First-principles data

InSn$_{3}$ (I4/mmm)
functional: v2-sregTM
average DOS within approximately ±0.2 eV of the Fermi level: 0.484 states/eV per atom
average v$_{F}$: 12.38 10⁵ m/s

Sr$_{5}$AgO$_{6}$ (C2/m), (010) surface plane, 10.5 Å thick film
functional: HSE
average DOS within approximately ±0.2 eV of the Fermi level: 0.341 states/eV per atom

AgCu$_{2}$Al (P4mm), (110) surface plane, 4.3 Å thick film
functional: r²SCAN+D3(BJ)+SOC
average DOS within approximately ±0.2 eV of the Fermi level: 0.522 states/eV per atom

Ir$_{2}$Co (I4/mmm), (001) surface plane, 10.9 Å thick film
functional: HSE
average DOS within approximately ±0.2 eV of the Fermi level: 0.639 states/eV per atom
degree of spin polarisation around E$_{F}$: -14.02 %
maximum site-projected spin moment: 2.326 μ_B